Calculated properties

formula & space group & case & theory & remark & result \\
\hline
PtPd$_{8}$As$_{2}$ & P$\bar{1}$, No. 2 & neutral As antisite on the Pd site (next to 3 As, 8 Pd and 1 Pt), 33-atom cell & DFT (PBEsol) & - & average DOS within approximately ±0.4 eV of the Fermi level 0.641 states/eV per atom \\
FeNi$_{2}$ & P$\bar{3}$m1, No. 164 & neutral Fe-site vacancy, 27-atom cell & r2SCAN meta-GGA & - & average DOS within approximately ±0.4 eV of the Fermi level 0.889 states/eV per atom; spin polarisation near the Fermi level -67.58 %; net spin magnetic moment per cell 35.88 μ_B; largest local spin magnetic moment μ$_{spin}$ 2.984 μ_B \\
Co3Pt5 & P4/mmm & Pd substituting for Pt (site 3 of 3), 20% Pd & AM05 & - & average DOS within approximately ±0.4 eV of the Fermi level 1.102 states/eV per atom; spin polarisation near the Fermi level -48.43 %; net spin magnetic moment per cell 7.555 μ_B; largest local spin magnetic moment μ$_{spin}$ 1.966 μ_B \\
La$_{3}$Au$_{8}$Al$_{3}$ & P$\bar{1}$, No. 2 & neutral Au-site vacancy (site 4 of 4), 28-atom cell & WC & - & average DOS within approximately ±0.4 eV of the Fermi level 0.551 states/eV per atom \\
YSc$_{2}$Zn & P4/mmm, No. 123 & substitutional Ni impurity at the Zn site, 1 in 8 & SG4 & - & average DOS within approximately ±0.4 eV of the Fermi level 1.304 states/eV per atom \\
Fe$_{3}$Co$_{3}$Pt$_{2}$Ni$_{2}$ & P4mm, No. 99 & neutral Fe-site vacancy (site 2 of 3), 40-atom cell & r2SCAN meta-GGA & - & average DOS within approximately ±0.4 eV of the Fermi level 0.613 states/eV per atom; spin polarisation near the Fermi level -57.28 %; net spin magnetic moment per cell 63.27 μ_B; largest local spin magnetic moment μ$_{spin}$ 3.111 μ_B \\
ThRuSi3 & I4mm & Al substituting for Si (4-fold site), 1 in 15 & r²SCAN+D3(BJ)-ATM & - & average DOS within approximately ±0.4 eV of the Fermi level 0.346 states/eV per atom \\
Y$_{3}$Ag$_{2}$Al$_{7}$ & R$\bar{3}$m, No. 166 & substitutional Zr impurity at the Y site (20-fold site), 16.7% Zr & r2SCAN meta-GGA & - & average DOS within approximately ±0.4 eV of the Fermi level 0.329 states/eV per atom \\
Sc$_{3}$RhGa$_{2}$ & P4/mmm, No. 123 & neutral Sc antisite on the Rh site, 24-atom cell & HSE06 hybrid DFT & - & average DOS within approximately ±0.4 eV of the Fermi level 0.433 states/eV per atom \\
TiRh$_{2}$Sn & I4/mmm, No. 139 & neutral Rh-site vacancy, 32-atom cell & HSE06 hybrid DFT & doubtful: the average over energy may be far from the value at the Fermi level itself, and can even change the other way & average DOS within approximately ±0.4 eV of the Fermi level 0.218 states/eV per atom \\
MgHfPd2 & P63/mmc & - & r2SCAN meta-GGA & - & average DOS within approximately ±0.4 eV of the Fermi level 0.561 states/eV per atom \\
SrMgCu2Si2 & P-3m1 & - & HSE06 hybrid DFT & - & average DOS within approximately ±0.4 eV of the Fermi level 0.341 states/eV per atom \\
MoCu$_{3}$Te$_{4}$ & P$\bar{4}$3m, No. 215 & - & HSE06 hybrid DFT & - & average DOS within approximately ±0.4 eV of the Fermi level 0.592 states/eV per atom \\
PdIn$_{6}$ & P4/mmm, No. 123 & neutral In-site vacancy (site 2 of 3), 28-atom cell & HSE06 hybrid DFT & - & average DOS within approximately ±0.4 eV of the Fermi level 0.415 states/eV per atom \\
Rh$_{7}$Co & Fm$\bar{3}$m, No. 225 & neutral Co-site vacancy, 32-atom cell & DFT (PBEsol) & not the ground state & average DOS within approximately ±0.4 eV of the Fermi level 1.334 states/eV per atom; spin polarisation near the Fermi level 1.39 %; largest local spin magnetic moment μ$_{spin}$ 1.996 μ_B \\
HfV$_{2}$B$_{6}$ & P$\bar{3}$1m, No. 162 & substitutional Al impurity at the B site, 1 in 18 & r2SCAN meta-GGA & - & average DOS within approximately ±0.4 eV of the Fermi level 0.393 states/eV per atom \\
BaCoGa$_{4}$ & Pmma, No. 51 & neutral Ga-site vacancy (7-fold site), 24-atom cell & r2SCAN meta-GGA & - & average DOS within approximately ±0.4 eV of the Fermi level 0.524 states/eV per atom \\
WP2 & C2/m & Cl substituting for P (6-fold site), 1 in 24 & HSE06 hybrid DFT & - & average DOS within approximately ±0.4 eV of the Fermi level 0.222 states/eV per atom \\
TaWIr3Co3 & Amm2 & Ru substituting for Ir (site 1 of 2), 1 in 12 & DFT (PBEsol) & - & average DOS within approximately ±0.4 eV of the Fermi level 0.729 states/eV per atom \\
Fe$_{6}$Co$_{3}$Pt$_{2}$Ni & P4mm, No. 99 & substitutional Ir impurity at the Co site (14-fold site), 8.33% Ir & r2SCAN meta-GGA & - & average DOS within approximately ±0.4 eV of the Fermi level 0.650 states/eV per atom; spin polarisation near the Fermi level -62.53 %; net spin magnetic moment per cell 101.6 μ_B; largest local spin magnetic moment μ$_{spin}$ 3.348 μ_B \\
MnAl$_{5}$ & P2$_{1}$/m, No. 11 & substitutional Pb impurity at the Al site (site 4 of 4), 1 in 30 & DFT-LDA & - & average DOS within approximately ±0.4 eV of the Fermi level 0.522 states/eV per atom \\
VNiSi & P3m1, No. 156 & - & r2SCAN meta-GGA & - & average DOS within approximately ±0.4 eV of the Fermi level 0.571 states/eV per atom; spin polarisation near the Fermi level 3.68 %; largest local spin magnetic moment μ$_{spin}$ 1.025 μ_B \\
Th3P4-type Pa$_{3}$As$_{4}$ & - & substitutional Bi impurity at the As site, 1 in 16 & HSE06 hybrid DFT & - & average DOS within approximately ±0.4 eV of the Fermi level 1.008 states/eV per atom \\
WAlO4 & Cmmm & Re substituting for W, 1 in 4 & DFT (PBEsol) & doubtful: the cells may differ in a second way, such as a distortion that only some of them made, so their differences needn't come from the stated change & average DOS within approximately ±0.4 eV of the Fermi level 0.115 states/eV per atom; spin polarisation near the Fermi level 16.68 %; largest local spin magnetic moment μ$_{spin}$ 0.379 μ_B \\